Cu in Fm-3m, Ag solute atom at the (111) surface, unreconstructed (557) slab with close-packed, square-faceted steps and 12.4 Å terraces, Ag embedded in the outermost layer on step-foot Cu sites at 7.6 Å intervals along the step; DFT (PBEsol) (remark: converged only to about 0.04 eV); WF shift vs. the pristine surface 0.05 eV
Rh in Fm-3m, atomic oxygen adsorbed on the (111) surface, unreconstructed (332) vicinal face with 12.3 Å terraces, close-packed B ledges (triangular microfacets) decorated with one oxygen atom per 8.0 Å, each attached to 2 Rh of the ledge's top edge; DFT (PBEsol) (remark: converged only to about 0.04 eV); WF shift vs. the pristine surface 0.36 eV